Simulation summary

Formula, Space group, Case, Functional, Remark, Result
five-coordinate site of ScF3(100), -, "reaction Sc* + 3 F* + Hacac(g) → Sc vacancy + ScF2(acac)(g) + HF(g) at a top Sc atom (originally bonded to 5 F), 1.62 nm² cell", RPBE//r2SCAN+rVV10, r2SCAN+rVV10 missed its lab check on which materials etch; the vacancy's form may be peculiar to r2SCAN+rVV10, overall reaction energy per atom removed 3.97 eV
CCO(ads) → C2(ads) + O(ads) on the Ir(211) surface, -, -, harmonic transition-state theory on optB88-vdW//rev-vdW-DF2, the same calculation in rev-vdW-DF2 missed its lab check on barriers, "log10 of the forward rate constant in s⁻¹ (200 °C) -5.0; log10 of the forward rate constant in s⁻¹ (300 °C) -1.9; log10 of the forward rate constant in s⁻¹ (400 °C) 0.2; log10 of the backward rate constant in s⁻¹ (300 °C, per site at unit coverages) -4.7"
clean Al(111), -, "C atom (in C2H6In; bonded to 3 H and In; one of 2 alike) of reacted InMe3 (split into C2H6In (on Al) and CH3 (on Al)), coverage 0.91 per nm²", RPBE ΔSCF on r2SCAN+rVV10 geometries, not checked against measurements; other products may be lower, "core-level C 1s binding-energy shift (relative to C bonded to 3 H and In in gaseous InMe3, after adding the adsorbate-free surface's work function) -1.96 eV"
Cu, Fm-3m, "adsorbed atomic Cl on the (111) surface, unreconstructed, with the B step (close-packed, with a triangular microfacet), on the vicinal (332) surface with terraces 11.7 Å wide, one Cl per 7.6 Å of step, with Cl at the step, in an fcc hollow, bonded to 2 Cu of the step's edge and 1 Cu of the terrace", PBEsol, -, height above the unrelaxed step edge 1.72 Å; offset from the unrelaxed step edge towards the lower terrace -0.45 Å; shortest Cl-Cu distance 2.27 Å
Cu substituting for Ru at the Σ3 (112)[1-10] symmetric tilt grain boundary in CsCl-type RuAl, -, 1.15 solute atoms per nm², LAK + Landauer transport, the same calculation in r2SCAN missed its lab check on pure metals' clean boundaries; may not be converged, specific resistance added to the clean boundary's 0.124 fΩ m²; specific resistance 0.821 fΩ m²; mean electron reflection probability 52.8 %; Landauer conductance per area 0.6432 ×10¹⁵ S/m²
an isolated pair of neutral S and Ga atoms, -, "lowest electronic state found, head-on collision, by centre-of-mass energy", scalar-relativistic MP2, not checked against measurements, distance of closest approach (at 1 eV) 1.579 Å; distance of closest approach (at 3 eV) 1.520 Å; distance of closest approach (at 10 eV) 1.385 Å; distance of closest approach (at 30 eV) 1.188 Å; distance of closest approach (at 100 eV) 0.921 Å; distance of closest approach (at 300 eV) 0.701 Å
unsupported (100) nanosheet comprising 6 cationic layers of orthorhombic Pca21-ZrO2, -, "polar axis c, at -3% biaxial strain, bare", r2SCAN+rVV10, this method missed its lab check, "change from the bulk in the spacing between cation layers 1 and 2 (counted from the surface, mean of both faces) 1.9 %; change from the bulk in the spacing between cation layers 2 and 3 (counted from the surface, mean of both faces) 0.9 %; change from the bulk in the spacing between cation layers 3 and 4 (counted from the surface, mean of both faces) 0.5 %"
"amorphous mixed oxide of indium, gallium and zinc in the atomic proportions 1:3:2", -, "Zn atom (bonded to 3 O and 1 H; to 4 O without the defect; 1.67 Å from the defect) at interstitial H (charge -1; as H on metal; nearest metals Zn at 1.7 Å, Zn at 1.7 Å, Ga at 2.8 Å, Ga at 3.0 Å and Ga at 3.4 Å)", HSE06 on r2SCAN geometries, such values missed their lab check; a learned potential made the glass; usually not the lowest form at this charge, quadrupole coupling C_Q of ⁶⁷Zn -22.3 MHz
aqueous cleavage of the Si-N bond of SiF3-N(SiH3)2 (a cluster model of silicon nitride) by NH2OH (by its O), -, "3 further explicit waters, etchant at 1 mol/L, an alternative to the lowest path found, associative path", PBE0-D3(BJ)/SMD//B3LYP-D4, this method missed its lab check; ωB97M-V's Si-N barriers are far below those from measured etch rates, Gibbs energy barrier at 25 °C (largest rise from the reactants or any minimum reached first) 62.4 kJ/mol
CaTiO3 perovskite with 2 Sc on Ti sites and 1 oxygen vacancy per 8 f.u., -, "lowest arrangement found, stress-free, space group P1, pseudocubic axes a ≤ b ≤ c", r2SCAN+rVV10, not checked against measurements; includes local shifts around the defects, mean polar displacement of Ti along a 0.049 Å; mean polar displacement of Ti along b 0.033 Å; mean polar displacement of Ti along c 0.055 Å
alpha-alumina, No. 167, "substitutional Pt impurity at the Al site (PtAl), charge +1, no free-carrier scattering, 1e20 defects/cm³, 300 K, relaxation-time approximation", HSE06 (partly with r2SCAN force constants) + T-matrix and Boltzmann transport, the same calculation in r2SCAN missed its lab check on dopants that give free carriers; the defect's scattering is probably a little low, phonon frequency (below which 50% of the heat is carried) 4.7 THz; phonon mean free path (below which 50% of the heat is carried) 26 nm
transition state in the aqueous cleavage of the P-O bond of PO(OH)2-OSi(OH)3 (a cluster model of phosphosilicate glass) by H3PO4, -, "3 further explicit waters, etchant at 1 mol/L, direct path with no adduct; at this point: P-O forms, P-O breaks and H transfer", ωB97M-V/SMD//B3LYP-D4, -, intrinsic atomic orbital charge on the central P 2.15 e; intrinsic atomic orbital charge on the leaving O -0.92 e; P-O Wiberg bond order (forming bond) 0.15